DFT results

rhombohedral VTaHfC2 in R3m, No. 160, (11-20) slab, film 9.3 angstroms in thickness by r2SCAN -> density of states within about 0.2 eV of the Fermi level 0.447 states/eV per atom
tetragonal WNbTa2C4 in P4mm, No. 99 by HSEsol -> density of states within about 0.2 eV of the Fermi level 0.293 states/eV per atom
monoclinic Ga2Au8Mg in C2/m, No. 12 by PET-OMat-S (machine-learned potential) -> shear modulus (Hill average) 17.22 GPa, Young's modulus (Hill average) 48.89 GPa, Poisson's ratio (Hill average) 0.420, longitudinal speed of sound in a polycrystal 2.900 km/s, transverse speed of sound in a polycrystal 1.078 km/s, elastic Debye temperature 139.7 K
monoclinic PbMg7Ge4 in C2/m, No. 12, dopants on nearby sites by r2SCAN -> density of states within about 0.4 eV of the Fermi level 0.265 states/eV per atom
In2ZnSe4, substitutional lithium impurity at the zinc site in a sheet, substitution level 1/4 by r2SCAN (remark: doubtful: the moment doesn't fit the electron count, so bands are partly filled on this k-mesh) -> net spin moment of the cell 0.592 μB, largest spin moment on one atom 0.110 μB
cubic GaSc3O in Pm-3m, No. 221, substitutional nitrogen impurity at the oxygen site, substitution level 1/7 by HSE06 -> density of states within about 0.4 eV of the Fermi level 0.481 states/eV per atom
AsP3, substitutional lead impurity at the arsenic site in a sheet, substitution level 1/12 by HSE06 (remark: doubtful) -> ionization potential 5.7 eV
tetragonal CrP in I41md, No. 109, (1 0 0) slab, film 9.0 angstroms in thickness by PBEsol (remark: doubtful) -> density of states within about 0.2 eV of the Fermi level 0.768 states/eV per atom, spin polarisation near the Fermi level 12.44 %, largest spin moment on one atom 2.708 μB
monoclinic ordered AlTeCl0.5I0.5 in Cm, No. 8, neutral chlorine vacancy defect, supercell of 36 atoms by MN15 -> theoretical widest gap near the Fermi level 2.823 eV, theoretical gap between filled and empty levels 2.823 eV, net spin moment of the cell 1 μB, largest spin moment on one atom 0.235 μB
monoclinic BiSn2Au3 in P21/m, No. 11, (0 1 0) slab, film 8.4 angstroms in thickness by HSE06 -> work function 4.3 eV
BaNi4O8 in R-3m, Bi substituting for Ni (site 1 of 2), 25% Bi by HSEsol -> net spin moment of the cell 3 μB, largest spin moment on one atom 0.896 μB
tetragonal Pt6CrMn in P4/mmm, No. 123 by PBEsol -> volume 14 Å³ per atom